Computed values

Formula & Symmetry & Method & Transverse speed of sound in a polycrystal [km/s] & Elastic Debye temperature [K] \\
\hline
CdZn2SeTeS & Cm & DFT (PBEsol) & 2.037 & 233.1 \\
Cd5STeSe3 & P1 & Stillinger-Weber (force field) & 2.306 & 250.5 \\
MgCdO$_{2}$ & Pmmn, #59 & DFT (PBEsol) & 3.399 & 503.6 \\
Li$_{2}$CaSnTe$_{2}$Se$_{2}$ & Fmm2, #42 & DFT (PBEsol) & 1.512 & 171.6 \\
Cd$_{2}$HgSSe$_{2}$ & P1, #1 & DFT (PBEsol) & 1.577 & 176.1 \\
Lu$_{2}$Si$_{2}$Se$_{7}$ & C2/m, #12 & DFT (PBEsol) & 1.943 & 216.3 \\
YScAl$_{2}$N$_{4}$ & C2/m, #12 & DFT (PBEsol) & 4.896 & 738.4 \\
Co5PtCu6 & P-62m & EAM (force field) & 2.357 & 347.8 \\
Co3PdNi8 & C2/m & PET-OMat-S (machine-learned potential) & 3.141 & 466.2 \\
Y$_{2}$ZnCo$_{3}$ & R-3m, #166 & DFT (PBEsol) & 2.120 & 287.1 \\
K$_{3}$Hf$_{2}$ZrTe$_{6}$ & Cm, #8 & MACE-MPA-0 (machine-learned potential) & 1.696 & 177.2 \\
Rb2K3AgO2Te & Pmm2 & MACE-MPA-0 (machine-learned potential) & 1.841 & 191.7 \\
AuGaSTe & Cc, #9 & DFT (r2SCAN) & 1.468 & 163.6 \\
HfZrAg10 & I4/mmm & PET-OMAD-S (machine-learned potential) & 1.853 & 239.4 \\
Zr$_{3}$NbPd$_{4}$Ga$_{4}$ & Cm, #8 & PET-OMat-S (machine-learned potential) & 2.045 & 267.1 \\
CdSnGeZnS$_{4}$ & Pm, #6 & DFT (PBEsol) & 1.710 & 202.1 \\
Mg$_{2}$Cd$_{2}$STe$_{3}$ & Cm, #8 & WC & 1.650 & 176.6 \\
YCuS2 & P2/m & DFT (PBEsol) & 2.853 & 351.0 \\
WMoRhPt & Pmmm, #47 & DFT (PBEsol) & 3.239 & 438.4 \\
HfZr$_{3}$Pd$_{6}$Ag$_{2}$ & I4mm, #107 & SevenNet-0 (machine-learned potential) & 1.545 & 199.6 \\
YBiV$_{2}$O$_{8}$ & I-4m2, #119 & PET-OMAD-S (machine-learned potential) & 2.794 & 391.2 \\
CsAg$_{2}$Br$_{3}$ & Immm, #71 & DFT (PBEsol) & 1.201 & 128.6 \\
CsCuClI & Cmcm, #63 & DFT (PBEsol) & 1.334 & 140.2 \\
Ba$_{3}$Mg$_{2}$ZnCu$_{6}$ & C2/m, #12 & PET-OMAD-S (machine-learned potential) & 1.637 & 191.3 \\
YZn$_{2}$ & Imma, #74 & DFT (r2SCAN) & 2.745 & 335.4 \\
Na$_{3}$AgBr$_{3}$I & Cm, #8 & DFT (PBEsol) & 0.794 & 82.27 \\
In$_{4}$GaAl$_{3}$P$_{8}$ & P-4m2, #115 & DFT (PBEsol) & 3.138 & 367.6 \\
Ti$_{3}$V$_{3}$MoW$_{2}$Co$_{3}$ & Imm2, #44 & SevenNet-0 (machine-learned potential) & 1.895 & 266.3 \\
TiSiO$_{4}$ & Pmc2$_{1}$, #26 & DFT (PBEsol) & 3.786 & 510.5 \\
Ni$_{4}$CuAgAl$_{6}$ & C2/m, #12 & PET-OMat-S (machine-learned potential) & 3.036 & 431.7 \\
GaAlAs$_{2}$ & P2/m, #10 & DFT (r2SCAN) & 3.112 & 359.0 \\
In$_{4}$Al$_{2}$As$_{3}$P$_{3}$ & P3m1, #156 & DFT (PBEsol) & 2.644 & 300.6 \\